{"compound": "orthorhombic disilicon dinitride oxide (Si2N2O)", "space_group": "Cmc21", "system": "vacancy–H defect pair (Va_{Si}–H_{i}), charge -2, spin 1/2, about C1 symmetry, nucleus: N with 2 Si at 1.69 to 1.70 Å, with the most spin", "method": "PBEsol on HSE06 geometries", "isotropic part of the nitrogen-14 hyperfine tensor [MHz]": 31.3, "dipolar hyperfine coupling T of ¹⁴N (A∥ = A_iso + 2T) [MHz]": 29.0, "¹⁴N nuclear quadrupole coupling constant [MHz]": 3.79, "integrated spin magnetization in the atom's Voronoi volume [electrons]": 0.622}